Simulation summary

Task: estimate the LDA result for Ti6SiC2F6 in P-31m (remark: doubtful: it includes the strain energy of another functional's geometry).
Answer: mixing enthalpy with respect to P-3m1 Ti2CF2 and P-3m1 Ti2SiF2 152.1 meV/atom